Simulation summary

Task: estimate the HSE result for Zn6S2Te3Se in P1.
Answer: ΔE_mix vs. Cc Zn3SSe2 and Cc Zn3STe2 7.584 meV per atom